Computed values

* SiGe5O12 (Cm), at 4.5 GPa: evGW0@r²SCAN theoretical smallest direct gap 7.188 eV
* Mn2YC2 (I4/mmm), spins ferromagnetic: DFT-LDA N(E) within ~0.4 eV of E_F 0.862 states/eV per atom, largest local magnetic moment (spin contribution) 0.002 μ_B
* FeCaSb2 (P4/nmm), at 2 GPa: r²SCAN average volume per atom 23.7 A^3/atom
* C51H33Cl3O4S4 (P1), at 2 GPa: r²SCAN+D3(BJ) (remark: doubtful: the cell isn't fully relaxed) electron effective mass 4.79 m₀
* C10H8Br2I2N2Pd (P-1): PBEsol+DMFT largest long-lived d-shell local moment in the paramagnetic state 0.000 μ_B, maximum instantaneous local moment of a d shell 0.815 μ_B
* SbTeSe3 (P21/m), at 4.5 GPa: OFR2 reflectance (589 nm) 57.91 %, RI at 589 nm 4.579, optical constant k at λ = 589 nm 3.520, RI at 193 nm 1.058, optical constant k at λ = 193 nm 1.567
* Ti8Sr5Ba3O24 (P4/mmm), +3% biaxial strain in the (110) plane, other dimensions held: r²SCAN theoretical energy band gap 2.32 eV
* Hg2Mg5Se7 (R3m): PBEsol+D3 hole eff. mass (directional harmonic avg.) 0.263 m₀
* SrTeWO6 (P3): r²SCAN (remark: doubtful: two programs disagree under PBEsol) electron effective mass 2.04 m₀
* LaCu5 (F-43m): vdW-DF-C09 average volume per atom 14.5 A^3/atom
* HfNb2P (Cmcm), at 20 GPa: MACE-MPA-0 (machine-learned potential) average volume per atom 15.9 A^3/atom
* In4C3 (R-3m): r²SCAN average volume per atom 17.0 A^3/atom
* Co4FeCr3 (I4/mmm), +3% biaxial strain in the (001) plane: GGA-PBEsol (remark: doubtful) a-axis length 3.564 Å, c-axis length 13.55 Å, D_calc 8.634 g/cm3, ⟨d_NN⟩ 2.454 Å, minimum first-shell distance around Cr 2.454 Å, maximum first-shell bond length around chromium 2.520 Å
* HgPb2S2Cl2 (C2/m): mBEEF (remark: doubtful: it includes the strain energy of another functional's geometry) formation enthalpy -0.74 eV atom⁻¹
* GaMnMo4Se8 (F-43m), -2% biaxial strain in the (111) plane: r²SCAN largest local magnetic moment (spin contribution) 3.215 μ_B
* TiSi2O6 (C2): r²SCAN minimum first-shell distance around Si 1.617 Å, maximum first-shell bond length around silicon 1.623 Å
* C10H18Br2N4S2Sn (P-1), -1.2% uniaxial strain along [010]: r²SCAN+D3(BJ) applied uniaxial stress (σ > 0 for tension) -0.278 GPa
* Ni3Pt2Co2 (C2/m): GGA-PBEsol net spin moment 0.90 Bohr magnetons per atom
* cubic potassium germanium fluoride: GGA-PBEsol VRH shear modulus G 9.04 GPa, VRH-averaged elastic modulus E 23.60 GPa, Poisson's ratio (Voigt–Reuss–Hill average) 0.306, longitudinal sound speed in the polycrystalline material 3.179 km s⁻¹, aggregate shear-wave velocity V_S 1.682 km s⁻¹
* Pt5Ir (C2/m), at 8 GPa: HSE12 theoretical energy band gap 0.00 eV
* Pt6Zr2B (Fm-3m), on the lattice of V2Pt6B: OFR2 N(E) within ~0.2 eV of E_F 1.085 states/eV per atom
* Al5Sb3Se3 (Pmm2), +1.6% uniaxial strain along [010]: SevenNet-l3i5 (machine-learned potential) E_strain 1.185 meV per atom, applied uniaxial stress (σ > 0 for tension) 0.799 GPa
* Ti2CoS4 (C2/m), at 6 GPa: GFN1-xTB (tight binding) (remark: doubtful: it relaxed to a cell whose proportions differ from the given one's by over 8%) average volume per atom 14.4 A^3/atom
* V2U (Fd-3m): PBEsol+SOC average volume per atom 15.6 A^3/atom
* Pt2HfSe6 (C2/m): GLLB-SC hole eff. mass (directional harmonic avg.) 0.573 m₀
* Ca4GeTe2S3 (C2), -2.4% uniaxial strain along [100]: SevenNet-l3i5 (machine-learned potential) E_strain 3.204 meV per atom, applied uniaxial stress (σ > 0 for tension) -1.593 GPa
* BAl2P2As (P3m1): r²SCAN electron effective mass 0.17 m₀
* La3Ni2Ge2 (Immm): HSE03+SOC average volume per atom 23.7 A^3/atom
* Mg7Zn (P-6m2), -0.5% uniaxial strain along [1-100]: BEEF-vdW (remark: doubtful) N(E) within ~0.2 eV of E_F 0.345 states/eV per atom
* Zn3Cd3Se5Te (P3m1), +0.8% biaxial strain in the (0001) plane: HSE (0001) out-of-plane strain -0.561 %
* PdUGe (P-62m): GGA-PBEsol net spin moment 0.82 Bohr magnetons per atom
* AgSnGe2Te4 (P2/m), -0.75% uniaxial strain along [010]: r²SCAN N(E) within ~0.2 eV of E_F 0.415 states/eV per atom